According to LDA, ordered Ga0.5Al0.5Sb (P3m1) (+1% uniaxial strain parallel to [1-100]) (remark: without LO-TO splitting) has a highest phonon wavenumber at q = 0 (without LO–TO splitting) of 320 cm-1.

According to CHGNet 0.3.0 (machine-learned potential), SrAl2Si2 (P-3m1) (+1% uniaxial strain parallel to [0001]) (remark: without LO-TO splitting) has a highest phonon wavenumber at q = 0 (without LO–TO splitting) of 200 cm-1.